First-principles data

vdW-DF3-opt1 predicts that antimony substituting for niobium in Rb₂NbCl₆ in Fm3̄m, cubic (1 in 4) has an energy of substitution of 1.8 eV.

HSE gives copper substituting for iron in L12 Fe₃Pt (1 in 24) (remark: doubtful: the cell isn't fully relaxed) an energy of substitution of -0.9 eV.

r²SCAN gives aluminum substituting for magnesium (next to 4 Ag and 2 Mg) in Sr₂Mg₃Ag₂ in C2/m, monoclinic (1 in 12) an energy of substitution of -0.1 eV.

rev-vdW-DF2 gives Ga substituting for Mo in γ-MoC in P-6m2 (1 in 18) (remark: doubtful: it includes the strain energy of another functional's geometry) an energy of substitution of 4.3 eV.

GGA-PBEsol gives Ga substituting for Cd in Mg2Ag3Cd3 in P-6m2 (1 in 9) (remark: doubtful) an energy of substitution of 0.0 eV.

r²SCAN gives S substituting for Se in Y6Te3Se2 in C2/m (1 in 6) an energy of substitution of -0.5 eV.

HSE predicts that cadmium substituting for gallium (site 1 of 2) in ScInGaN₃ in C2/m, monoclinic (1 in 4) (remark: doubtful: it includes the strain energy of another functional's geometry) has an energy of substitution of 3.3 eV.

SevenNet-0 (machine-learned potential) gives sodium substituting for hafnium in HfGeO₄ in C2/c, monoclinic (1 in 4) an energy of substitution of 11.7 eV.